GGA-PBE predicts that TaWCo6 (space group No. 187) has a formation energy of -0.16 eV/atom.